Task: estimate the PBEsol result for orthorhombic B₃CRu₂ in Fmm2, No. 42.
Answer: average distance from C to its 3 nearest neighbors 1.744 Å